Calculated properties

Within DFT (r2SCAN), In₂AlP₂As (space group No. 156) (ε_biax = +0.5% in the (0001) plane) is found to have a volume per atom of 24.9 Å³/atom. Within DFT (PBEsol), RuRhGa₂ (space group No. 123) is found to have a resistivity ρ at 300 K of 6.3 uOhm cm. BaAu₂PbTe₄ (space group No. 23) was studied in hybrid DFT (HSE06), where its volume per atom equals 36.2 Å³/atom. ZrNbMoCu (space group No. 216) was studied in DFT (PBEsol), where its C44 equals 62.10 GPa, its Drude plasma energy ħω_p averaged over directions equals 4.731 eV, its ρ0λ averaged over transport directions equals 9.510 10⁻¹⁶ Ω m², its Hill-averaged Poisson ratio equals 0.371, its vL (polycrystal) equals 5.260 km/s and its transverse elastic wave velocity in the polycrystal equals 2.379 km/s. Pd2Cu2Zn (space group I4/mmm) was studied in DFT (LDA), where its calculated bandgap equals 0.00 eV. Within SevenNet-l3i5 (machine-learned potential), Nb₅Ni (space group No. 123) (remark: without LO-TO splitting) is found to have a highest phonon wavenumber at q = 0 (without LO–TO splitting) of 202 cm⁻¹. Within DFT (PBEsol), RbNaMgSe₂ (space group No. 119) (remark: without LO-TO splitting) is found to have a highest phonon wavenumber at q = 0 (without LO–TO splitting) of 277 cm⁻¹. Within optPBE-vdW, Ta₂CN (space group No. 156) (ε_biax = -1% in the (0001) plane) is found to have a volume per atom of 13.6 Å³/atom. β-cristobalite SiO₂ (space group No. 122) was studied in hybrid DFT (HSE06), where its calculated bandgap equals 7.71 eV. Experiment gives SiO2 (phase not stated) a band gap of 9.0 eV (indirect). kesterite-type Cu₂ZnSnSe₄ (ε_biax = +1% in the (001) plane) was studied in DFT (r2SCAN), where its total energy per atom referenced to zero strain equals 1.064 meV atom⁻¹ and its half-trace of the in-plane stress tensor (compression negative) equals 0.722 GPa. C₄O₆ (space group No. 14) (P = 2 GPa) was studied in HSE06+D3(BJ), where its calculated bandgap equals 5.26 eV. SnSiGe₂ (space group No. 6) was studied in DFT (r2SCAN), where its theoretical density equals 4.850 g/cm3, its mean NN distance equals 2.455 Å, its unit-cell parameter a equals 7.157 Å, its b-axis length equals 4.132 Å, its lattice parameter c equals 7.170 Å and its conventional unit cell angle β equals 109.4 °. Pb₂ScNbO₆ (space group No. 123) was studied in DFT (r2SCAN) (remark: doubtful), where its direction-averaged hole mass mh (harmonic mean) equals 0.499 m_0. Within DFT (r2SCAN), Rh₂AlB₂ (space group No. 139) is found to have a phonon-limited basal-plane resistivity at 300 K of 28.58 uOhm cm, a c-axis electron-phonon resistivity at 300 K of 82.20 uOhm cm, an electron-phonon coupling strength λ of 0.721 and an electron mean free path (EMFP) at 300 K of 5.931 nm. Within DFT (r2SCAN), Rb2NaAgTiSe4 (space group C222) is found to have a direction-averaged hole mass mh (harmonic mean) of 0.950 m_0 and an ω_max(Γ) of the simulation cell of 332.3 cm⁻¹. Pb₄SnS₃Se₂ (space group No. 44) (ε_biax = -3% in the (100) plane) was studied in SevenNet-l3i5 (machine-learned potential) (remark: without LO-TO splitting), where its highest phonon wavenumber at q = 0 (without LO–TO splitting) equals 206 cm⁻¹. Within AK13, CsBaIrH₆ (space group No. 216) (remark: doubtful) is found to have an average electron effective mass of 1.35 m_0. Within DFT (r2SCAN), MgCa₂F₆ (space group No. 162) (-3% uniaxial deformation along [0001]) is found to have a total energy per atom referenced to zero strain of 1.982 meV atom⁻¹ and a σ (uniaxial, tension positive) of -1.569 GPa. KInS2 (space group R3m) was studied in DFT (r2SCAN), where its B0 equals 50 GPa. Nb₂W₃Mo₄ (space group No. 164) was studied in DFT (r2SCAN), where its ΔEf equals -0.10 eV atom⁻¹. Sr₄AsBiO (space group No. 107) (lattice fixed to that of Sr₄PBiO) was studied in DFT (PBEsol) (remark: doubtful), where its average high-frequency dielectric constant equals 8.924 and its static refractive index n(0) averaged over directions equals 2.987. Within DFT (r2SCAN), SrAuZn₃ (space group No. 107) is found to have a unit-cell parameter a of 4.315 Å, a lattice parameter c of 11.08 Å, a theoretical density of 7.743 g/cm3 and a mean NN distance of 2.722 Å. Within MACE-MPA-0+D3(BJ) (machine-learned potential), K₃Al₂GaSb₃H₃ (space group No. 8) is found to have a G_VRH of 14.34 GPa, a Young's modulus E in the Hill approximation of 36.51 GPa, an ω_max(Γ) of the simulation cell of 1531 cm⁻¹, an alloy formation enthalpy from the R3m parent compounds KAlSbH and KGaSbH of 2.350 meV atom⁻¹, a Hill-averaged Poisson ratio of 0.273 and a vL (polycrystal) of 3.684 km/s. Mn₃Pt (space group No. 194) was studied in DFT (r2SCAN) (remark: doubtful: a missing or small moment may come from starting with too little spin, or none), where its theoretical density equals 12.83 g/cm3, its mean NN distance equals 2.399 Å, its unit-cell parameter a equals 5.177 Å, its lattice parameter c equals 4.014 Å and its mean bond length between the Pt site and its 12 nearest neighbours equals 2.592 Å. Within DFT (r2SCAN), Ta₃GaC₂ (space group No. 194) is found to have a ΔEf of -0.67 eV atom⁻¹. CuO (space group No. 131) (-1.6% uniaxial deformation along [100]) was studied in DFT (r2SCAN), where its minimum optical phonon frequency ω_min at the Γ point (imaginary modes negative) equals 174.7 cm⁻¹. Ag₂CdGeSe₃S (space group No. 8) was studied in DFT (LDA) (remark: doubtful: it includes the strain energy of another functional's geometry), where its alloy formation enthalpy from the I4̄2m parent compounds Ag₂CdGeS₄ and Ag₂CdGeSe₄ equals 1.619 meV atom⁻¹. Within DFT (PBEsol), Co2AlGe2 (space group P-3m1) (-1% biaxial strain in the (0001) plane) is found to have a volume per atom of 13.0 Å³/atom. Within DFT (LDA), CdMg3ZnSTe4 (space group Cm) is found to have a direction-averaged hole mass mh (harmonic mean) of 0.473 m_0. NaCl-type ZrS was studied in hybrid DFT (HSE06) (remark: without LO-TO splitting), where its highest phonon wavenumber at q = 0 (without LO–TO splitting) equals 254 cm⁻¹. EuNiGe₃ (space group No. 107) was studied in N12, where its ΔEf equals -0.62 eV atom⁻¹. Within DFT (LDA), MoPt₂ (space group No. 139) (lattice fixed to that of TaPt₂) is found to have a calculated bandgap of 0.00 eV.